First-principles data

BEEF-vdW + harmonic transition-state theory on rescaled rev-vdW-DF2 geometries and vibrations predicts that O diffusion in Rh toward the stepped (211) surface (O adlayer at 5.6 at./nm² (4 at./cell), only the most weakly held atom starting below the surface, from its energetically preferred site within a depth of 2.15 Å to its preferred surface site) (remark: not checked against measurements) has a log10 k (k in s⁻¹) at 200 °C of 9.2, a log10 k (k in s⁻¹) at 300 °C of 9.9 and a log10 k (k in s⁻¹) at 400 °C of 10.4.

BEEF-vdW + harmonic transition-state theory on rescaled rev-vdW-DF2 geometries and vibrations gives outward diffusion of O at the Ir(111) surface (the most weakly bound atom of an adsorbed layer of 15.5 O atoms/nm² (9 per cell), with the others left on the surface, from its most stable site 2.15 to 4.3 Å deep to that up to 2.15 Å deep) (remark: not checked against measurements; a lower route may have been missed; the saddle leads to a state with a displaced host atom) a log10 k (k in s⁻¹) at 200 °C of -9.7, a log10 k (k in s⁻¹) at 300 °C of -5.7 and a log10 k (k in s⁻¹) at 400 °C of -2.9.